Calculated properties

According to r²SCAN ΔSCF on r²SCAN+rVV10 geometries, an N atom (in C8H24N4Ta; bonded to 2 C and Ta; accepting an H bond from N; one of 4 alike) of the adsorbed product of the step N-H* + Ta(NMe2)5 → N-Ta(NMe2)4* + HNMe2 on β-Si3N4(0001) with 6.0 NH2 and 6.0 NH per nm² (coverage 0.67 per nm²) (remark: its lab check passed, but had no case like this; the product may have lower forms) has a binding energy Eb of the nitrogen 1s level with respect to the vacuum level of the surface without adsorbates (calibrated to one measured line) of 401.63 eV, a N 1s chemical shift referenced to the substrate's own N 1s line of 1.21 eV, a N 1s core-level shift excluding final-state screening, relative to the same line of the substrate of 1.12 eV and a N 1s final-state shift vs. the substrate line of 0.09 eV.